DFT results

When RbAl₃P₆O₂₀ [C222₁] is calculated with r²SCAN, the main component Vzz of the EFG tensor at Rb is -3.93 ×10²¹ V/m², the Rb-site field-gradient asymmetry parameter is 0.44, the magnitude of e²qQ/h at the Rb site is 12.7 MHz and the frequency of the uppermost Rb NQR line is 6.54 MHz.

When orthorhombic BiFeO₃ is calculated with GW (G0W0 from r²SCAN), the computed band gap Eg is 2.46 eV.

When Zr₂NiRuBi₂ [I4̄2d] is calculated with r²SCAN, the electron effective mass for density of states calculations is 1.1 m₀, the effective density of states at the conduction band edge at room temperature is 3e+19 cm⁻³, the energy distance from the lowest conduction band to the next is 0.00 eV, the hole effective mass is 0.65 m₀, the mdh* is 0.60 m₀ and the NV (300 K) is 1.2e+19 cm⁻³.

When CaRhRuO₆ [P3̄1c] is calculated with r²SCAN+SOC, the orbital magnetic moment of rhodium with spins along c is 0.042 μ_B, the orbital magnetic moment of ruthenium with spins along c is -0.035 μ_B, the orbital magnetic moment of oxygen with spins along c is -0.002 μ_B, the orbital moment μL of Rh with magnetisation parallel to [1 1̄ 0] is 0.090 μ_B, the orbital moment μL of Ru with magnetisation parallel to [1 1̄ 0] is -0.034 μ_B and the orbital moment μL of O with magnetisation parallel to [1 1̄ 0] is -0.004 μ_B.

When MgAg4Zn2Ga2 [C2/m] is calculated with r²SCAN, the magnitude of e²qQ/h at the Zn site is 3.74 MHz, the frequency of the uppermost Zn NQR line is 1.04 MHz, the main component Vzz of the EFG tensor at Ga is 2.68 ×10²¹ V/m², the Ga-site field-gradient asymmetry parameter is 0.25, the magnitude of e²qQ/h at the Ga site is 11.1 MHz and the frequency of the uppermost Ga NQR line is 5.59 MHz.

When MgFeRh₂ [Fm3̄m] is calculated with r²SCAN, the elastic tensor component C11 is 255 GPa, the elastic tensor component C12 is 130 GPa and the elastic tensor component C44 is 97.8 GPa.

When CsAu₂AsS₄ [I222] is calculated with r²SCAN+rVV10, the electron effective mass me* along the c direction is 1.1 m₀, the electron effective mass me* along the b direction is 1.3 m₀ and the electron effective mass along [100] is 2.7 m₀.

We ran r²SCAN+rVV10 on AgPb₂Cl₅ [C2/c] and found that its average QTAIM atomic volume of Ag is 18.6 Å3, its average QTAIM atomic volume of Pb is 22.9 Å3 and its average QTAIM atomic volume of Cl is 27.3 Å3.

We ran r²SCAN on La2IrZn3Ga4 [P-4m2] and found that its bulk modulus B0 is 90 GPa.

We ran r²SCAN on LiNdBe₂H₈ [P3̄] and found that its volume is 9.4 Å³ per atom.

When C₂₄H₂₈Nd₂O₂₆ [P1̄] is calculated with r²SCAN+rVV10, the elastic tensor component C44 is 11.7 GPa, the elastic tensor component C55 is 26.1 GPa, the elastic tensor component C66 is 13.8 GPa, the elastic tensor component C14 is 0.1 GPa, the elastic tensor component C15 is 1.9 GPa and the elastic tensor component C16 is -18.4 GPa.

When Rb₂As₂P [Fmmm] is calculated with r²SCAN+rVV10, the average Bader charge of Rb is 0.77 e, the average Bader charge of As is -0.45 e and the average Bader charge of P is -0.64 e.

We ran r²SCAN on ordered Hf₀.₅Ti₀.₅Zn [P4/mmm] and found that its DOS(EF) is 0.42 per eV per atom.

We ran r²SCAN on Rh₃Ir₇ [C2/m] and found that its elastic shear modulus is 216 GPa, its modulus of elasticity in tension is 538 GPa, its Poisson's ratio ν is 0.24, its crystal density is 19.6 g cm⁻³, its bulk modulus B is 351 GPa and its elastic anisotropy (universal index) is 0.19.

When LiSrAlF6 [P21/c] is calculated with r²SCAN, the me* (16° from a*) is 0.61 m₀ and the effective mass of electrons in the plane perpendicular to that direction is 0.58 m₀.

We ran r²SCAN on Y2Ni4GeSi3 [P-4m2] and found that its volume is 14.9 Å³ per atom.